{"formula": "In2GeSnO7", "sg": "Cm", "xc": "MACE-MPA-0+D3(BJ) (machine-learned potential)", "Hill shear modulus [GPa]": 41.49, "VRH Young's modulus [GPa]": 109.2, "νH": 0.316, "longitudinal acoustic velocity (polycrystalline average) [km s⁻¹]": 5.176, "polycrystalline shear wave velocity [km s⁻¹]": 2.687, "Debye temperature from elastic constants [K]": 371.5}
{"formula": "MnFeNi", "sg": "I4mm", "case": "+2.25% uniaxial strain along [001], other dimensions held", "xc": "GGA-PBEsol", "remark": "not the ground state", "total magnetic moment per atom [Bohr magnetons per atom]": 1.28}
{"formula": "CuBiTe2", "sg": "R3m", "xc": "PET-MAD-S 1.6 (machine-learned potential)", "lowest q = 0 optical phonon frequency ν_opt (minus sign if imaginary) [cm^-1]": 14.09}
{"formula": "Bi3AsO7", "sg": "P-1", "case": "-0.5% biaxial strain in the (001) plane", "xc": "DFT-LDA", "harmonic average of the effective mass of holes over crystal directions [m₀]": 1.891}
{"formula": "Ti4S3Se4Te", "sg": "P3m1", "xc": "DFT-LDA", "average DOS within approximately ±0.4 eV of the Fermi level [states/eV per atom]": 0.527}
{"formula": "Ga4AlIn3As8", "sg": "R3m", "xc": "GGA-PBE", "formation energy per atom [eV per atom]": -0.30}
{"formula": "RePtSb", "sg": "F-43m", "xc": "AM05", "formation energy per atom [eV per atom]": 0.80}
{"formula": "SnPtS4", "case": "sheet", "xc": "SCAN", "electron affinity χ [eV]": 4.88}